Computed values

compound  system  theory  remark  number of contacts per unit area between film Zr and electrode Sr atoms [per nm²]  shortest distance from a film zirconium atom to an electrode strontium atom [angstrom]  avg. contact length, film Zr to electrode Sr [angstrom]
a shorted capacitor of polar (Pca21) ZrO2 (001) between SrO-ended SrVO3(001) electrodes  8 cation planes thick, cubic perovskite SrVO3 strained to fit the film, abrupt single-domain model, polarization counted from cubic fluorite, at the interface that the polarization points toward  r2SCAN+rVV10  not checked against measurements; the electrode is strained by up to 6.3%  30.0  3.56  3.66